crystal & symmetry & system & functional & result \\
\hline
In2O3: In2O3 with 2 Ga, 1 O and 1 Si added, and 3 In removed, in charge state −1, structure c740c6 & - & - & r²SCAN & energy change from the start -0.45 eV \\
Ba3Lu2O5Se & P4/mmm & - & r²SCAN & cell volume per atom 19.6 Å3/atom \\
RbAgCl2 & R-3m & - & HISS & calculated HISS band gap 5.56 eV; calculated E$_g$^dir − E$_g$ (HISS) 0.40 eV \\
CsCl-type PdBe (110) & - & sites: 1 & RPA, on RPBE's structures & H adsorption energy (RPA) -0.45 eV \\
tetragonal RhPb$_2$ (100) & I4/mcm, tetragonal & - & GGA-PBE & electron work function 3.77 eV \\
wurtzite (2H) Al$_3$GaN$_4$ layer 20 µm thick with a dopant density of 4 × 10^15 cm^-3 & - & - & PBE electron-phonon scattering with PBE bands corrected to HSE06, in an energy-diffusion equation & electron drift velocity under breakdown conditions 0.817 10⁷ cm/s \\
MoTcP & Pnma & (210) surface & RPBE & RPBE ΔE$_{ads}$(*N) -1.19 eV \\
monoclinic Li$_8$HgCd$_3$Cl$_{16}$ & Pm, monoclinic & - & HSE06 & calculated bandgap energy 3.24 eV \\
Ga$_2$AsSb strained by −2% & - & - & HSE with spin-orbit coupling, exact exchange interpolated by composition & energy offset of the lowest satellite valley (X or L) 0.0432 eV \\
orthorhombic GeOF$_2$ & Cmcm, orthorhombic & - & r2SCAN+rVV10 & ρ 4.99 g cm⁻³; signed distance to the hull of all other phases (positive above) 19 meV/atom; cohesive energy E$_c$ 4.47 eV per atom \\
0.8 µm layer of doped (1 × 10¹⁵/cm³) In$_2$AsP & - & - & GGA-PBEsol & formation enthalpy from the binaries 5.9 meV/atom \\
trigonal Pb$_2$Cd(BO$_3$)$_2$ & P$\bar{3}$, trigonal & - & vdW-DF3-opt2 & cell volume per atom 15.9 Å3/atom \\
0.92 µm of Ga4As3P, doped to 1e15 cm⁻³ & - & - & VASP (mBJ) & BV 37.8 V; electron drift velocity under breakdown conditions 0.535 10⁷ cm/s; field at which the hole ionization coefficient β equals 10⁴ cm⁻¹ 0.407 MV/cm \\
As in Si(001) at +3% strain under Sb at Δμ = −0.03 eV & - & - & r²SCAN & surface energy γ 0.305 J m⁻²; chemical-potential margin to the nearest phase boundary 1.1 eV; segregation energy E$_{seg}$ -0.470 eV \\
cubic LiPt$_7$ & Fm$\bar{3}$m, cubic & - & GGA-PBE & ρ 18.82 g cm⁻³; signed distance to the hull of all other phases (positive above) -43 meV/atom; cohesive energy E$_c$ 5.30 eV per atom; total density of states (TDOS) at E$_F$ 1.20 per eV per atom \\
monoclinic Mg$_5$Ni$_3$Si$_4$ (100) & Pm, monoclinic & - & PET-MAD (on structures that it relaxed, not DFT) & dissociative adsorption barrier of gas-phase H$_2$ (MLIP, on MLIP-relaxed structures) 0.69 eV \\
orthorhombic MgRhP & Pnma, orthorhombic & - & r²SCAN & ΔH$_f$ -0.80 eV per atom \\
tetragonal CsPb$_2$Cl$_5$ & - & interstitial H & the study of a defect (r2SCAN, against HSE06's band edges) & defect formation energy at mid-gap under the most favorable growth conditions 1.55 eV \\
4H polytype of SiC containing 10^18.6 Ga dopant atoms/cm³ after growth at 1600 °C with anion share 1 & - & - & VASP (PBEsol with hybrid band edges) & log₁₀ of the free-hole density n$_h$ in cm⁻³ 15.42; base-10 logarithm of the compensating charge per cubic centimeter 14.98; μ − μ$_{sat}$ 0.179 eV \\
tetragonal RbPt$_2$Ge$_2$ & I4/mmm, tetragonal & - & r²SCAN & ΔH$_f$ -0.48 eV per atom \\
hexagonal AlF$_3$ (10$\bar{1}$0) & P6/mmm, hexagonal & - & r2SCAN+rVV10 & E$_{vac}$ − E$_{VBM}$ 10.51 eV \\
tetragonal Rb$_2$Li$_4$O$_3$ & I4/mmm, tetragonal & - & HSE06 & calculated minimum direct energy gap 3.11 eV \\
rhombohedral LiSbTeO$_6$ & R3, rhombohedral & - & HSE06 & calculated minimum direct energy gap 2.96 eV \\
Cu3Au-type TiIr$_3$ & - & - & r²SCAN & ΔH$_f$ -0.78 eV per atom \\